Simulation summary

| formula | space group | system | theory | remark | surface energy [J/m²] |
|---|---|---|---|---|---|
| As2Te2S | C2/m | (0 0 1) surface plane | r2SCAN+rVV10 | - | 0.24 |
| Mg4Ag2Ga5 | P2/m | (1 0 -4) surface plane | DFT (r2SCAN) | - | 0.80 |
| NbPtGe | Pnma | (012) surface | DFT (r2SCAN) | - | 1.66 |
| HfSeI | P42/mmc | (101) surface | r2SCAN+rVV10 | - | 0.51 |
| pyrochlore Lu2Ti2O7 | Fd-3m | (1 1 1) surface plane | DFT (r2SCAN) | - | 1.30 |
| LiPd7 | Fm-3m | (1 0 0) surface plane | DFT (r2SCAN) | - | 1.69 |
| TbCu3Te3 | Pnnm | (1 0 3) surface plane | DFT (r2SCAN) | - | 0.41 |
| FeNiSb4 | P21/c | (0 0 1) surface plane | DFT (r2SCAN) | - | 0.63 |
| MgZn2-type Mo2Ni3Si | - | (11-20) surface plane | DFT (r2SCAN) | - | 2.84 |
| Ba2Zn(PO4)2 | C2/m | (2 0 -1) surface plane | DFT (r2SCAN) | - | 0.53 |
| Ta5Ni | C2/m | (2 0 -1) surface plane, no spin | DFT (r2SCAN) | - | 2.51 |
| Mg4Cd11ZnTe16 | I-42m | (3 1 2) surface plane | DFT (r2SCAN) | - | 0.44 |
| double perovskite Ca2InTaO6 | - | (1 1 1) surface plane | DFT (r2SCAN) | - | 1.38 |
| Cu2BeSnSe4 | I-4 | (102) surface | r2SCAN+rVV10 | may be polar | 0.64 |
| B2 OsSi | - | (2 1 0) surface plane | DFT-LDA | - | 2.55 |
| ErAgTe2 | P3m1 | (11-20) surface plane | DFT (r2SCAN) | - | 0.44 |
| Y2O2(CO3) | Cmcm | (1 1 0) surface plane | DFT (r2SCAN) | - | 0.67 |
| YPd2Cu2Ag | Imm2 | (1 1 2) surface plane | DFT (r2SCAN) | - | 1.53 |
| AuScO2 | R-3m | (01-12) surface plane | DFT (r2SCAN) | - | 0.82 |
| TiMnSi2 | Pbam | (0 0 1) surface plane | DFT (r2SCAN) | - | 1.97 |
| CaGdMg2 | Fm-3m | (110) surface | r2SCAN+rVV10 | - | 0.86 |
| Mg7SiN6 | Ibam | (0 1 1) surface plane | DFT (r2SCAN) | - | 1.64 |
| BaNd2CuO5 | P4/mbm | (0 0 1) surface plane | DFT (r2SCAN) | - | 1.31 |
| BaPtTeO6 | P312 | (10-11) surface plane | DFT (r2SCAN) | may be polar | 1.06 |